Nb migration by the vacancy mechanism in Ta2AlC (P63/mmc) (on Al's site, paired with a vacancy of Al) was studied in r²SCAN, where its Nb magnetic moment at the saddle point equals 0 Bohr magnetons, its relaxation volume ΔV_rel at the transition state equals 4.3 Å^3, its closest Nb-Al contact in the saddle-point configuration equals 2.62 Å and its closest Nb-Ta contact in the saddle-point configuration equals 2.66 Å.